DFT results

| Compound | Symmetry | Case | Functional | Remark | Result |
|---|---|---|---|---|---|
| SiBr4 | C2/c | at 8 GPa | EV93 | doubtful | reciprocal of the direction-averaged inverse hole effective mass 1.353 mₑ |
| full-Heusler TiFe₂Si | - | in the unit cell of TiFe₂Ge | DFT (PBEsol) | - | net magnetic moment μ 0.00 μB/atom |
| Ba3SrRh2O9 | P-3m1 | - | WC | - | net magnetic moment μ 0.27 μB/atom |
| ZrCrSb | Pnma | uniaxial [010] strain of +0.8% | SevenNet-l3i5 (machine-learned potential) | - | mean atomic volume 19.2 Å3/atom |